First-principles data

r²SCAN run on Ti4AgIn in P4/mmm, (102) surface finished: work function Φ = 4.06 eV
r²SCAN run on (111)-oriented HfTaN surface in P4/nmm, no. 129 finished: work function Φ = 3.07 eV
PBEsol run on (20-21)-oriented NiAs-type IrSb surface finished: work function Φ = 4.58 eV
r²SCAN run on (110)-oriented Y2S surface in P4/nmm, no. 129 finished: work function Φ = 2.92 eV